Calculated properties

HSE06, without spin-orbit coupling run on ErGaO3 in P63cm (remark: 4f levels left out) finished: calculated absorber band gap in the cell = 4.73 eV
r2SCAN meta-GGA run on Zr4Ir in I4/m, (110) surface finished: work function = 3.61 eV
r2SCAN+U run on Mn2FeCr3O8 in R-3m finished: magnetic moment = 0.00 Bohr magnetons per atom [lab value: MnFe0.5Cr1.5O4 (alloy, Fd-3m): saturation moment per atom = 0.11 μB]
r2SCAN+U run on grattarolaite (Fe3O3(PO4)) in R3m finished: calculated energy band gap = 2.76 eV